First-principles data

| Formula | Case | Functional | Remark | Bader effective charge of silicon in the ground state [e] | Bader charge on core-ionised Si, counting the hole's positive charge [e] | Change in adsorbate Bader electron population from the ground state to the core-hole state (overestimates electron transfer) |
|---|---|---|---|---|---|---|
| amorphous SiO$_{2}$ surface with Si-CH$_{3}$ species at an areal density of 4.1 nm⁻² | Si atom (in a molecule with no bond to the surface; bonded to 3 O and C) of intact adsorbed Si(nPr)(OMe)3, coverage 0.69 per nm² | r2SCAN on r2SCAN+rVV10 geometries | one small patch, and a learned potential made the glass | 3.09 | 2.92 | 0.04 |